When the As–Cu antisite pair in lautite (CuAsS) (charge: 0) is calculated with r²SCAN, the energy to exchange two nearby atoms is 1.96 eV. We ran r2SCAN with HSE06 band edges on antisite Se on the F sublattice (Se_F) in AgBaSeF [P4/nmm] (in the growth regime where the defect forms most readily) (remark: further charges may be stable) and found that its formation energy with Fermi level at valence band top (charge 0) is 2.58 eV and its formation energy with Fermi level at valence band top (charge -1) is 3.34 eV.